DFT results

r2SCAN+D3(BJ)-ATM gives BaZnF₄(010) (#36) (21.8-Å-thick slab) an electron affinity χ of 2.2 eV.